At the SOGGA level, the (100) surface of Zr2VSi2 [P4/mbm] (6.6 Å film) (remark: doubtful: it includes the strain energy of another functional's geometry) shows a surface energy of 2.75 J/m².

According to r²SCAN, the (100) surface of tetragonal HgZn2Te3 [I-4m2] (slab thickness = 6.6 Å) has a surface energy of 0.28 J/m².

At the MACE-MPA-0+D3(BJ) (machine-learned potential) level, the (010) surface of monoclinic CsTlTeSe2 [C2/m] (slab thickness = 5.4 Å) shows a surface energy of 0.24 J/m².

According to MACE-MPA-0 (machine-learned potential), the (100) surface of SrCaTi2O6 [I-42m] (5.4 Å film) has a surface energy of 0.75 J/m².

At the AM05 level, the (110) surface of orthorhombic Nb2W2Mo [Fmm2] (slab thickness = 5.2 Å) (remark: doubtful: it includes the strain energy of another functional's geometry) shows a surface energy of 3.39 J/m².

According to HSEsol+SOC, the (101) surface of tetragonal MgLa2Co2 [P4/mbm] (slab thickness = 8.7 Å) (remark: doubtful: it includes the strain energy of another functional's geometry) has a surface energy of 0.65 J/m².

According to WC, the (11-20) surface of rhombohedral Ba2Pt6AlP [R-3m] (slab thickness = 13.1 Å) (remark: doubtful: it includes the strain energy of another functional's geometry) has a surface energy of 1.24 J/m².

At the GGA-PBEsol level, the (110) surface of rutile MgF2 [P42/mnm] (13.1 Å film) shows a surface energy of 0.65 J/m².